Calculated properties

DFT (r2SCAN) predicts that Ba2NiSbO6 in Fm-3m has a unit-cell parameter a of 8.024 Å, a mass density of 7.087 g/cm^3, an average nearest-neighbor distance of 2.166 Å and a mean nearest-neighbour (NN) distance of barium for a coordination number of 12 of 2.837 Å. DFT (r2SCAN) gives trigonal Pb$_2$CdSeTe$_2$ in P3m1, No. 156 a unit-cell parameter a of 4.426 Å and a lattice constant c of 10.83 Å. DFT (PBEsol) gives orthorhombic Pt$_2$GeBi in Pbcm, No. 57 a unit-cell parameter a of 7.793 Å, a b of 7.278 Å, a lattice constant c of 5.510 Å, a mass density of 14.28 g/cm^3, an average nearest-neighbor distance of 2.617 Å and a closest atom–atom distance of 2.530 Å. DFT (r2SCAN) predicts that the point defect Bi$_{S}$ in monoclinic Ag$_2$HgSnS$_2$Te$_2$ in C2, No. 5 (site fraction 1/8) has a unit-cell parameter a of 13.94 Å, a b of 6.133 Å, a lattice constant c of 6.093 Å, a mean distance between the dopant and its 4 nearest neighbours of 2.839 Å and a change in cell volume per atom of 2.125 %. DFT (r2SCAN) gives Si substituting for Al in MnAl2 in Fddd (25% Si) (remark: doubtful: the cells may differ in a second way, such as a distortion that only some of them made, so their differences needn't come from the stated change) a unit-cell parameter a of 4.629 Å, a b of 7.987 Å, a lattice constant c of 8.610 Å, a mean distance between the dopant and its 10 nearest neighbours of 2.623 Å and a change in cell volume per atom of -6.618 %. DFT (r2SCAN) gives Mg substituting for Sn in D019 Ti3Sn in P63/mmc (1 in 6) a unit-cell parameter a of 5.892 Å, a lattice constant c of 4.747 Å, a mean distance between the dopant and its 12 nearest neighbours of 2.934 Å and a change in cell volume per atom of 0.069 %. DFT (PBEsol) predicts that Y2TeSe in P63/mmc has a unit-cell parameter a of 4.079 Å, a lattice constant c of 14.12 Å, a mass density of 6.277 g/cm^3, an average nearest-neighbor distance of 2.878 Å and a closest atom–atom distance of 2.808 Å. DFT (r2SCAN) predicts that the point defect Na$_{V}$ in L12 VRh$_3$ (site fraction 1/8) has a unit-cell parameter a of 3.785 Å, a mean distance between the dopant and its 12 nearest neighbours of 2.748 Å and a change in cell volume per atom of 0.893 %. DFT (r2SCAN) predicts that TiMn2Al in Fm-3m (remark: doubtful) has a unit-cell parameter a of 5.988 Å, a mass density of 5.715 g/cm^3, an average nearest-neighbor distance of 2.593 Å and a closest atom–atom distance of 2.593 Å. DFT (r2SCAN) gives orthorhombic Hf$_4$IrZn$_3$ in Pmmm, No. 47 a unit-cell parameter a of 3.384 Å, a b of 4.578 Å and a lattice constant c of 9.080 Å. r²SCAN+D3(BJ) predicts that monoclinic BiAt in C2/m, No. 12 has a unit-cell parameter a of 15.19 Å, a b of 4.418 Å and a lattice constant c of 10.81 Å. DFT (r2SCAN) predicts that Al substituting for Ga in CuGaO2 in Pna21 (25% Al) has a unit-cell parameter a of 5.318 Å, a b of 6.463 Å, a lattice constant c of 5.388 Å, a mean distance between the dopant and its 4 nearest neighbours of 1.772 Å and a change in cell volume per atom of -1.648 %. r²SCAN+rVV10 predicts that S substituting for Se (site 4 of 4) in TiMoSe2Te2 in P3m1 (1 in 12) has a unit-cell parameter a of 3.512 Å, a lattice constant c of 26.84 Å, a mean distance between the dopant and its 3 nearest neighbours of 2.434 Å and a change in cell volume per atom of -0.499 %. r²SCAN+rVV10 predicts that the point defect Zn$_{Ge}$ in rhombohedral GeSb$_2$Te$_4$ in R3m, No. 160 (site fraction 1/4) has a unit-cell parameter a of 4.224 Å, a lattice constant c of 42.93 Å, a mean distance between the dopant and its 3 nearest neighbours of 2.604 Å and a change in cell volume per atom of 0.181 %. DFT (r2SCAN) gives the point defect Rh$_{Mg}$ (4-fold site) in trigonal Mg$_3$Nb$_6$O$_{11}$ in P$\bar{3}$m1, No. 164 (site fraction 1/6) a unit-cell parameter a of 6.068 Å, a lattice constant c of 7.510 Å, a mean distance between the dopant and its 4 nearest neighbours of 2.112 Å and a change in cell volume per atom of 1.220 %. r²SCAN+D3(BJ) predicts that the point defect I$_{Se}$ (site 1 of 4) in trigonal In$_3$Se$_2$S in P3m1, No. 156 (site fraction 1/12) has a unit-cell parameter a of 4.007 Å, a lattice constant c of 25.05 Å, a mean distance between the dopant and its 3 nearest neighbours of 2.997 Å and a change in cell volume per atom of 2.123 %. DFT (r2SCAN) gives Na substituting for Al in NiAs-type AlAs in P63/mmc (6.25% Na) a unit-cell parameter a of 3.772 Å, a lattice constant c of 5.962 Å, a mean distance between the dopant and its 6 nearest neighbours of 2.759 Å and a change in cell volume per atom of 1.445 %. DFT (PBEsol) predicts that the point defect Mn$_{Co}$ in L10 CoPt in P4/mmm, No. 123 (Mn doping level: 25%) has a unit-cell parameter a of 2.672 Å, a lattice constant c of 3.691 Å, a mean distance between the dopant and its 12 nearest neighbours of 2.651 Å and a change in cell volume per atom of 1.716 %. DFT (r2SCAN) gives triclinic AgTl$_2$AsSe$_4$ in P1, No. 1 a unit-cell parameter a of 6.533 Å, a b of 6.588 Å and a lattice constant c of 6.700 Å. DFT (r2SCAN) gives the point defect Al$_{Ni}$ in spinel Ni$_2$GeO$_4$ (site fraction 1/8) a unit-cell parameter a of 8.215 Å, a mean distance between the dopant and its 6 nearest neighbours of 1.933 Å and a change in cell volume per atom of -0.295 %. DFT (r2SCAN) gives Pb substituting for Ge in Hf3Ti2Ge3 in P63/mcm (1 in 12) a unit-cell parameter a of 7.849 Å, a lattice constant c of 5.363 Å, a mean distance between the dopant and its 11 nearest neighbours of 2.922 Å and a change in cell volume per atom of 1.809 %. DFT (r2SCAN) predicts that the point defect Ir$_{Co}$ (3-fold site) in orthorhombic Co$_5$B$_2$Si in Fmmm, No. 69 (site fraction 1/20) has a unit-cell parameter a of 7.810 Å, a b of 7.851 Å, a lattice constant c of 9.823 Å, a mean distance between the dopant and its 3 nearest neighbours of 2.190 Å and a change in cell volume per atom of 1.825 %. DFT (r2SCAN) gives orthorhombic CsCuSe in Cmcm, No. 63 a unit-cell parameter a of 5.537 Å, a b of 15.48 Å and a lattice constant c of 5.146 Å. DFT (r2SCAN) gives the point defect Hg$_{Al}$ in cubic Ti$_3$Al in Pm$\bar{3}$n, No. 223 (site fraction 1/8) a unit-cell parameter a of 5.118 Å, a mean distance between the dopant and its 12 nearest neighbours of 2.883 Å and a change in cell volume per atom of 0.440 %. DFT (r2SCAN) predicts that the point defect Sb$_{Se}$ in cubic ordered Mg$_{0.25}$Cd$_{0.75}$Se in P$\bar{4}$3m, No. 215 (site fraction 1/16) has a unit-cell parameter a of 6.114 Å, a mean distance between the dopant and its 4 nearest neighbours of 2.758 Å and a change in cell volume per atom of 1.401 %. DFT (r2SCAN) predicts that monoclinic Cu$_2$HgSiSeTe$_3$ in Cm, No. 8 has a unit-cell parameter a of 8.556 Å, a b of 8.584 Å, a lattice constant c of 7.162 Å, a mass density of 6.380 g/cm^3, an average nearest-neighbor distance of 2.493 Å and a conventional unit cell angle β of 126.0 °. DFT (r2SCAN) predicts that hexagonal Sc$_{10}$Ga$_3$Bi$_3$ in P$\bar{6}$2m, No. 189 has a unit-cell parameter a of 8.286 Å and a lattice constant c of 6.087 Å. DFT (PBEsol) predicts that a thin film exposing the (11$\bar{2}$0) face of PbSnTe$_2$ (approximately 9 Å thick, {110} in cubic notation) has a unit-cell parameter a of 7.793 Å, a b of 14.95 Å, an average nearest-neighbor distance of 2.993 Å and a thickness excluding van der Waals radii of 7.096 Å. DFT (r2SCAN) predicts that a Cl substitutional on Br (next to 3 Na and 3 Sn) in a sheet of NaSnBr₃ (sodium tin tribromide) (1 out of 12) has a unit-cell parameter a of 4.258 Å, a b of 7.389 Å, a thickness excluding van der Waals radii of 7.191 Å, a mean distance between the dopant and its 6 nearest neighbours of 3.094 Å and a relative change in area per atom of -1.024 %. DFT (r2SCAN) predicts that the point defect B$_{N}$ (next to 4 Ti and 2 Zr) in tetragonal ordered Zr$_{0.25}$Ti$_{0.75}$N in I4/mmm, No. 139 (site fraction 1/16) has a unit-cell parameter a of 4.364 Å, a lattice constant c of 8.682 Å, a mean distance between the dopant and its 6 nearest neighbours of 2.169 Å and a change in cell volume per atom of 1.161 %. DFT (PBEsol) predicts that Zr substituting for Nb in Cr2TaNbC4 in R-3m (1 in 4) has a unit-cell parameter a of 3.080 Å, a lattice constant c of 28.71 Å, a mean distance between the dopant and its 6 nearest neighbours of 2.248 Å and a change in cell volume per atom of 0.870 %. DFT (r2SCAN) gives the point defect Tl$_{In}$ in orthorhombic In$_2$GaAl$_4$P$_7$ in Imm2, No. 44 (site fraction 1/4) a unit-cell parameter a of 3.954 Å, a b of 27.71 Å, a lattice constant c of 5.609 Å, a mean distance between the dopant and its 4 nearest neighbours of 2.572 Å and a change in cell volume per atom of 0.394 %.